First-principles data

CoSi₂(111) without adsorbates, its outer trilayer consisting of one Co plane between two Si planes, C atom (bonded to O and W; one of 4 alike) of intact adsorbed W(CO)6, at a coverage of 0.91/nm² by r2SCAN on r2SCAN+rVV10 geometries (remark: partly dissociated, with a bond stretched by over 18%; at best metastable, as a reacted form is lower) => ground-state Bader charge of C 0.82 e, Bader charge of C with the core hole (hole charge included) 0.21 e, Bader electrons gained by the adsorbate upon core-hole creation (overestimates the charge transfer) 0.89, spread of the C 1s initial-state shifts across like atoms (highest minus lowest) 0.29 eV
gas-phase reaction TaCl4(SH) → TaCl4 + SH by PBE0-D3(BJ) => reactant Ta-S distance to the leaving group 2.363 Å, total WMBO to the leaving ligand 1.12, relaxed bond force constant k_relaxed for the bond that dissociates 223 N/m, q_Bader(LG), reactant (LG = leaving group) -0.39 e, electronic dissociation energy to unrelaxed fragments 350 kJ mol⁻¹
Ti₂N (space group P4₂/mnm), C interstitial, alternative low-energy site, C kicks out a host N atom and occupies its site, coordinated by 6 Ti and 1 N, 0.13 Å from the nearest ideal N position, with host N displaced off-lattice by PBEsol on rescaled r2SCAN geometries (remark: not checked against measurements; the lowest interstitial has a host atom off its site, which may take a high barrier to reach) => relative energy (above r2SCAN's most stable site, which has C next to 6 Ti, host N displaced off the lattice sites; without zero-point energy) 0.04 eV
sinoite (Si₂N₂O), substitutional Ge on the Si site, charge -1, spin 1/2, about C1 symmetry, nucleus: Ge with 1 O at 1.89 Å and 3 N at 1.89 to 1.95 Å, part of the defect and with the most spin by r2SCAN on HSE06 geometries (remark: this charge is never the stable one; the isotropic part lacks core polarization) => a_iso(⁷³Ge) -754 MHz, b(⁷³Ge) (hyperfine tensor with A∥ = a + 2b) -10.8 MHz
zinc atom replacing tin in a free-standing SnO monolayer by dielectric-dependent range-separated hybrid r2SCAN (remark: the defect holds the carrier little better than the perfect sheet does; such values missed their lab check) => (+1/+2) level relative to the valence band maximum 0.17 eV, (+1/+2) level's depth below the conduction band minimum 5.45 eV, (+2/+1) charge transition level relative to the vacuum level -6.88 eV, (0/+1) level relative to the valence band maximum 0.82 eV, (0/+1) level's depth below the conduction band minimum 4.80 eV, (+1/0) charge transition level relative to the vacuum level -6.24 eV
AlMe2Cl adsorbed on GaAs(100)-(2×2), ending in As-S pairs, adsorbed without dissociation, 0.78/nm² by RPBE-D3//r2SCAN+rVV10 (remark: not checked against measurements; counts from the monomer, though the vapour can be largely dimers) => energy of adsorption, negative when adsorption is favorable -1.16 eV
polar orthorhombic (space group No. 29, Pca2_1) ZrO₂ containing Mo on 6.25% of cation sites and compensating cation-site vacancies on 3.12% of cation sites, 0 GPa, Zr₂₉Mo₂O₆₄ quasirandom supercell, single configuration by PBEsol (remark: not checked against measurements) => lattice parameter a 5.264 Å, b-axis length 5.028 Å, c-axis lattice parameter 5.058 Å
bare Si(001)-2×1 surface, reaction SiH2Cl2(g) → SiHCl2* + H* (dissociative adsorption; SiHCl2 goes to the C atom and H to the Si atom) at the two atoms of one dimer (bare Si and bare C), lateral cell area of 2.36 nm² by transition-state theory on HSE06-D3(BJ)//r2SCAN+rVV10 (remark: r2SCAN+rVV10 missed its lab check on barriers) => lg(r/s⁻¹) per free surface site, gas → TS, 1 Torr, 400 °C 4.4, lg(r/s⁻¹) per free surface site, gas → TS, 1 Torr, 600 °C 3.8, lg(r/s⁻¹) per free surface site, gas → TS, 1 Torr, 800 °C 3.4, lg(r/s⁻¹) per free surface site, gas → TS, 1 Torr, 1000 °C 3.1, log10 k (s⁻¹) for barrier crossing from the adsorbed state, 400 °C 10.3, log10 k (s⁻¹) for barrier crossing from the adsorbed state, 600 °C 10.6